{"formula": "CoNiB", "sg": "#43", "case": "Fe dopant on a Co site, 1 in 8", "xc": "PBEsol", "energy of substitution [eV]": 0.29}